Task: estimate the r2SCAN result for Mg8Ni2Pd (C2/m, No. 12).
Answer: mean atoms-in-molecules (AIM) charge on Mg 1.41 e, mean atoms-in-molecules (AIM) charge on Ni -3.78 e and mean atoms-in-molecules (AIM) charge on Pd -3.74 e

Q: What does r2SCAN+rVV10 give for Rb2SnTe2Se (P-1, No. 2)?
A: The average volume of rubidium atoms by Bader partitioning is 30.8 Å³, the average volume of tin atoms by Bader partitioning is 24.0 Å³, the average volume of tellurium atoms by Bader partitioning is 57.7 Å³ and the average volume of selenium atoms by Bader partitioning is 43.0 Å³.

Task: estimate the r2SCAN+rVV10 result for K3NaSn3Se8 (P4/nbm).
Answer: mean atomic volume 30 Å³ per atom

Q: What does r2SCAN give for ScRuGa5 (P4/mmm)?
A: The mean atomic volume is 17 Å³ per atom.